DFT results

HSE06 hybrid DFT gives a Be substitutional on Ga paired with an As substitutional on N in GaN (charge 0, spin 1/2, about Cs symmetry, nucleus: N with 1 Be at 1.73 Å and 3 Ga at 1.95 to 1.97 Å, 2.99 Å from the atom with the most spin, mean of 2 alike) a nitrogen-14 hyperfine interaction tensor eigenvalue closest to zero of 8.26 MHz, a ¹⁴N HFC principal value Aii (second largest in magnitude) of 8.27 MHz, a principal ¹⁴N hyperfine coupling constant of largest magnitude of 19.4 MHz and a part of the ¹⁴N hyperfine constant a_iso due to core-electron spin polarization of -3.62 MHz.